Simulation summary

Sr2TiNbO6 (Fm-3m) by DFT (PBE) (remark: doubtful: the cell and its end members may not have kept one structure) -> mixing energy relative to SrNbO3 and SrTiO3 in the Pm-3m structure -24.03 meV atom⁻¹